[GGA-PBEsol] HgSnS2 [R-3m]: formation energy from the elements = -0.30 eV atom⁻¹
[RPA@r2SCAN] YFe2SiP [I4mm]: formation energy from the elements = -0.84 eV atom⁻¹
[r2SCAN+SOC] SrPdIn [C2/m]: formation energy from the elements = -0.67 eV atom⁻¹
[GGA-PBEsol] rhombohedral lanthanum gallium oxide [R-3c]: formation energy from the elements = -2.81 eV atom⁻¹
[r²SCAN] VPt5 [P4/mmm]: formation energy from the elements = -0.29 eV atom⁻¹
[HSE] ordered In0.5Al0.5As0.75Sb0.25 [R3m]: formation energy from the elements = -0.38 eV atom⁻¹
[r²SCAN] LaBiAl2O6 [R3]: formation energy from the elements = -2.93 eV atom⁻¹
[GGA-PBEsol] Sc6Zn2HgAl3 [Cmmm]: formation energy from the elements = -0.45 eV atom⁻¹
[HSE] ordered Fe5Si0.5Ge0.5 [C2/m] (remark: doubtful): formation energy from the elements = -0.13 eV atom⁻¹
[SCAN+rVV10] ordered In1.5Ga0.5S2Te [P1]: formation energy from the elements = -0.58 eV atom⁻¹
[PET-OMat-S (machine-learned potential)] Cd3Zn2S3Se2 [R3m]: formation energy from the elements = -0.68 eV atom⁻¹
[vdW-DF-C09] CsNaHgTe2 [I-4m2]: formation energy from the elements = -0.85 eV atom⁻¹